{"compound": "P2WO8", "space_group": "P-3m1", "system": "2D form, 2L", "method": "HSEsol", "theoretical energy band gap [eV]": 2.88}
{"compound": "Hf-Fe-Ga compound Hf4FeGa", "space_group": "P4/mcc", "method": "DFT-HSE06", "theoretical energy band gap [eV]": 0.00}
{"compound": "indium telluride (In2Te5)", "space_group": "Cmc2_1", "method": "HSE06+D3", "theoretical energy band gap [eV]": 1.31}
{"compound": "KMnSbI6", "space_group": "P312", "system": "(11-20) surface, 7.6 Å slab", "method": "PBEsol+DMFT", "theoretical energy band gap [eV]": 2.88}
{"compound": "barium tantalum niobium oxide (BaTa3NbO6)", "space_group": "Pmmm", "method": "PBEsol+DMFT", "theoretical energy band gap [eV]": 0.00}
{"compound": "ordered Mg0.5Zn0.5S", "space_group": "P3m1", "method": "HSEsol", "theoretical energy band gap [eV]": 3.57}
{"compound": "Pd8ZnIn2", "space_group": "C2/m", "system": "(110) surface, 3.9 Å film", "method": "WC", "theoretical energy band gap [eV]": 0.00}
{"compound": "ordered CdS0.2Te0.8", "space_group": "I-4m2", "system": "(100) surface, 9.0 Å slab", "method": "DFT-HSE06", "theoretical energy band gap [eV]": 2.02}
{"compound": "Ga3Al2N2As3", "space_group": "R3m", "system": "(11-20) surface, 3.7 Å slab", "method": "HSE03", "theoretical energy band gap [eV]": 2.74}
{"compound": "KNaPH", "space_group": "P3m1", "system": "(11-20) surface, 14.9 Å slab", "method": "HISS", "theoretical energy band gap [eV]": 1.81}
{"compound": "vanadium cobalt nickel silicide (V2CoNi2Si4)", "space_group": "I4mm", "system": "(100) surface, 3.8 Å slab", "method": "DFT-HSE06", "theoretical energy band gap [eV]": 0.00}
{"compound": "Ba-Pt-In compound BaPtIn3", "space_group": "I4mm", "system": "(100) surface, 9.5 Å slab", "method": "DFT-PBEsol", "theoretical energy band gap [eV]": 0.00}
{"compound": "Nb-Ni-Zn compound NbNi2Zn3", "space_group": "P4/mmm", "system": "(110) surface, 8.1 Å slab", "method": "r2SCAN-L", "theoretical energy band gap [eV]": 0.00}
{"compound": "ordered W0.4Mo0.6S0.4Se1.6", "space_group": "Cm", "system": "2D form, 2L", "method": "HSE06+D3(BJ)", "theoretical energy band gap [eV]": 1.70}
{"compound": "Ir-Co-Al compound IrCo4Al5", "space_group": "P4/mmm", "system": "(110) surface, 8.1 Å slab", "method": "DFT-HSE06", "theoretical energy band gap [eV]": 0.00}
{"compound": "Ti-Pd-Zn compound TiPd2Zn3", "space_group": "P4mm", "system": "(110) surface, 9.0 Å slab", "method": "PBEsol+DMFT", "theoretical energy band gap [eV]": 0.00}
{"compound": "tantalum niobium palladium sulfide (TaNbPdS6)", "space_group": "Cm", "method": "r2SCAN+D3(BJ)", "theoretical energy band gap [eV]": 0.00}
{"compound": "Sb4O7", "space_group": "P-1", "method": "DFT-HSE06", "theoretical energy band gap [eV]": 3.64}
{"compound": "Ba-Sr-Zn-Bi compound BaSrZnBi2", "space_group": "Cmc2_1", "method": "DFT-HSE06", "theoretical energy band gap [eV]": 0.44}
{"compound": "Ir2SbAsTe2", "space_group": "P2_1", "method": "DFT (LDA)", "theoretical energy band gap [eV]": 0.58}
{"compound": "lanthanum copper oxide (LaCuO3)", "space_group": "Pbcm", "system": "(010) surface, 12.6 Å slab", "method": "DFT-HSE06", "theoretical energy band gap [eV]": 2.02}
{"compound": "yttrium copper oxide (Y2Cu2O5)", "space_group": "C2/m", "system": "(100) surface, 11.5 Å slab", "method": "DFT-HSE06", "theoretical energy band gap [eV]": 0.00}
{"compound": "Si7C", "space_group": "I-42m", "system": "(100) surface, 10.3 Å slab", "method": "TASK", "theoretical energy band gap [eV]": 0.38}
{"compound": "Ge2SbTeSe2", "space_group": "Pm", "method": "DFT-HSE06", "theoretical energy band gap [eV]": 0.00}